Simulation summary

Q: What does LAK + Landauer transport give for C at the symmetric tilt GB in hcp Ru with boundary plane (10-13) and tilt axis [1-210] (interstitial solute, areal density 1.5 nm⁻²) (remark: the same calculation in r2SCAN missed its lab check on pure metals' clean boundaries; may not be converged)?
A: The ΔRA relative to the clean boundary is 0.008 fΩ m², the resistance–area product (RA) is 0.327 fΩ m², the mean electron reflection probability is 36.6 % and the areal Landauer conductance is 1.122 ×10¹⁵ S/m².

Q: What does LAK + Landauer transport give for Cu substituting for Al at the Σ5 (210)[001] symmetric tilt grain boundary in L12 Al3Sc (0.89 solute atoms per nm²) (remark: the same calculation in r2SCAN missed its lab check on pure metals' clean boundaries; may not be converged)?
A: The ΔRA relative to the clean boundary is 0.29 fΩ m², the resistance–area product (RA) is 1.85 fΩ m², the mean electron reflection probability is 51.6 % and the areal Landauer conductance is 0.2782 ×10¹⁵ S/m².

Task: estimate the PBEsol + Landauer transport result for NiAl (CsCl structure) Σ3 (111)[1-10] STGB containing S substituted for Al (with 3.52 solute atoms per square nanometre) (remark: the same calculation in r2SCAN missed its lab check on pure metals' clean boundaries; may not be converged).
Answer: ΔRA relative to the clean boundary 0.438 fΩ m², resistance–area product (RA) 1.12 fΩ m², mean electron reflection probability 54.8 % and areal Landauer conductance 0.4904 ×10¹⁵ S/m²

Q: What does r2SCAN + Landauer transport give for F at the Σ5 (210)[001] symmetric tilt grain boundary in fcc Ir (substitutional at Ir site, 1.21 solute atoms/nm²) (remark: this method missed its lab check on pure metals' clean boundaries; may not be converged)?
A: The ΔRA relative to the clean boundary is 0.153 fΩ m², the resistance–area product (RA) is 0.611 fΩ m², the mean electron reflection probability is 55.6 % and the areal Landauer conductance is 0.9108 ×10¹⁵ S/m².

Q: What does LAK + Landauer transport give for Cl at the Σ9 (114)[1-10] symmetric tilt grain boundary in bcc Mo (interstitial solute, areal density 2.37 nm⁻²) (remark: the same calculation in r2SCAN missed its lab check on pure metals' clean boundaries; may not be converged)?
A: The ΔRA relative to the clean boundary is 0.19 fΩ m², the resistance–area product (RA) is 1.15 fΩ m², the mean electron reflection probability is 57.6 % and the areal Landauer conductance is 0.5024 ×10¹⁵ S/m².

Q: What does PBEsol + Landauer transport give for the N-decorated Σ5(001) twist GB in fcc-Rh (interstitial solute, areal density 1.38 nm⁻²) (remark: the same calculation in r2SCAN missed its lab check on pure metals' clean boundaries; may not be converged)?
A: The ΔRA relative to the clean boundary is 0.025 fΩ m², the resistance–area product (RA) is 0.446 fΩ m², the mean electron reflection probability is 51.3 % and the areal Landauer conductance is 1.151 ×10¹⁵ S/m².

Q: What does LAK + Landauer transport give for C-for-Si substitution at the (110) twin boundary of MnP-structure NiSi (with 1.47 solute atoms per square nanometre) (remark: the same calculation in r2SCAN missed its lab check on pure metals' clean boundaries)?
A: The ΔRA relative to the clean boundary is 0.38 fΩ m², the resistance–area product (RA) is 1.57 fΩ m², the mean electron reflection probability is 48.4 % and the areal Landauer conductance is 0.3092 ×10¹⁵ S/m².

Task: estimate the PBEsol + Landauer transport result for Ag substituting for Si at the Σ11 (113)[1-10] symmetric tilt grain boundary in fluorite CoSi2 (1.07 solute atoms per nm²) (remark: the same calculation in r2SCAN missed its lab check on pure metals' clean boundaries; may not be converged).
Answer: ΔRA relative to the clean boundary 0.11 fΩ m², resistance–area product (RA) 1.98 fΩ m², mean electron reflection probability 61.6 % and areal Landauer conductance 0.3114 ×10¹⁵ S/m²

Q: What does r2SCAN + Landauer transport give for Cl at the Σ11 (113)[1-10] symmetric tilt grain boundary in fcc Cu (substitutional at Cu site, 4.72 solute atoms/nm²) (remark: this method missed its lab check on pure metals' clean boundaries; may not be converged)?
A: The ΔRA relative to the clean boundary is 0.81 fΩ m², the resistance–area product (RA) is 0.875 fΩ m², the mean electron reflection probability is 49.8 % and the areal Landauer conductance is 0.5694 ×10¹⁵ S/m².

Q: What does PBEsol + Landauer transport give for interstitial O at the Σ3 (112)[1-10] symmetric tilt grain boundary in CsCl-type RuAl (with 2.29 solute atoms per square nanometre) (remark: the same calculation in r2SCAN missed its lab check on pure metals' clean boundaries)?
A: The ΔRA relative to the clean boundary is 0.254 fΩ m², the resistance–area product (RA) is 0.876 fΩ m², the mean electron reflection probability is 54.5 % and the areal Landauer conductance is 0.6222 ×10¹⁵ S/m².

Task: estimate the r2SCAN + Landauer transport result for interstitial O at the (101) twin boundary in C54 TiSi2 (2.49 solute atoms per nm², with a the shortest axis and c the longest) (remark: this method missed its lab check on pure metals' clean boundaries; may not be converged).
Answer: ΔRA relative to the clean boundary 0.344 fΩ m², resistance–area product (RA) 1.33 fΩ m², mean electron reflection probability 46.0 % and areal Landauer conductance 0.3471 ×10¹⁵ S/m²

Q: What does r2SCAN + Landauer transport give for Co at the Σ9 (114)[1-10] symmetric tilt grain boundary in bcc W (substitutional at W site, 1.17 solute atoms/nm²) (remark: this method missed its lab check on pure metals' clean boundaries; the functionals differ widely on the added resistance; what a magnetic solute adds depends strongly on the functional; the functionals differ on the solute's moment; may not be converged)?
A: The ΔRA relative to the clean boundary is 0.010 fΩ m², the resistance–area product (RA) is 1.33 fΩ m², the mean electron reflection probability is 53.7 % and the areal Landauer conductance is 0.4028 ×10¹⁵ S/m².